{"formula": "wurtzite AlN", "sg": "P63mc", "case": "neutral N vacancy, under -0.5% of biaxial strain in the (0001) plane, 36-atom cell, N-rich", "xc": "PBEsol+D3", "remark": "doubtful: it includes the strain energy of another functional's geometry", "formation energy [eV]": 6.64}
{"formula": "trigonal In₃NAs₂", "sg": "P3m1", "case": "(112̄0) facet, 8.1 Å film", "xc": "PBE", "ionization energy [eV]": 4.98}
{"formula": "tetragonal AlBN₂", "sg": "P4̄m2", "xc": "HSE06", "theoretical widest gap near the Fermi level [eV]": 4.409, "theoretical gap between filled and empty levels [eV]": 4.409}
{"formula": "CaZnC2O6", "sg": "R-3", "case": "Al substituting for C, 1 in 8", "xc": "PW91", "remark": "doubtful: it includes the strain energy of another functional's geometry", "substitution energy [eV]": -0.08}
{"formula": "cubic MnCoAlSi", "sg": "F4̄3m", "xc": "PBEsol", "remark": "without LO-TO splitting", "highest zone-center phonon [cm⁻¹]": 381}
{"formula": "orthorhombic PtCu₂", "sg": "Immm", "case": "(110) facet, 10.9 Å film", "xc": "r2SCAN", "work function [eV]": 5.12}
{"formula": "HfTaNbC3", "sg": "P3m1", "xc": "PBE", "density of states within about 0.4 eV of the Fermi level [states/eV per atom]": 0.293}
{"formula": "triclinic In₂Al₂BAs₅", "sg": "P1", "case": "As_Al⁰ (site 2 of 2), 30-atom cell, from the pure elements", "xc": "optB88-vdW", "remark": "doubtful: it includes the strain energy of another functional's geometry", "formation energy [eV]": 2.66}
{"formula": "monoclinic SnPtS₂Se₂", "sg": "P2/m", "case": "atomically thin sheet, 1 layer", "xc": "HSE06@PBE", "electron affinity [eV]": 4.54}
{"formula": "trigonal ordered Ga₀.₅Al₀.₅N", "sg": "P3m1", "case": "(112̄0) facet, 7.9 Å film", "xc": "HSE06@PBE", "theoretical band gap [eV]": 3.27}
{"formula": "monoclinic ordered WS₁.₅Se₀.₅", "sg": "Cm", "case": "atomically thin sheet, 1 layer", "xc": "LDA", "ionization energy [eV]": 5.76}
{"formula": "orthorhombic AlGaNP", "sg": "Pmn2₁", "xc": "PBEsol", "remark": "doubtful", "elastic Debye temperature [K]": 512.3}